{"formula": "Fe2SrP4", "sg": "#139", "case": "As incorporated on the P sublattice, 1 in 16", "xc": "DFT (PBEsol)", "substitutional energy [eV]": 0.8}